First-principles data

amorphous SiO2 with 4.1 OH per nm², band of the O-H stretch of hydrogen-bonded OH bonded to Si (one mode per cell) at the reacting site after the step O-H* + O-SiMe2(NMe2)* → (O)2SiMe2* + HNMe2 (earlier: SiMe2(NMe2)2 binds at O-H and loses NMe2 as HNMe2), 1.5 nm² cell; PBEsol (remark: one small patch, and a learned potential made the glass; the product may have lower forms); mean length of the stretching bonds 0.992 Å
otherwise H-covered Si(001)-2×1, with its top layer of Ge, band of the symmetric B-H stretch of BH2 bonded to two Ge (one mode per cell) at the reacting site after the step B2H6(g) → BH3* + BH3(g) (at the two atoms of one dimer (bare Ge and bare Ge)), 2.4 nm² cell; r²SCAN+rVV10 (remark: the product may have lower forms); mean length of the stretching bonds 1.196 Å; Cartesian force constant between the bond's two atoms (along the bond) 21.6 eV/Å²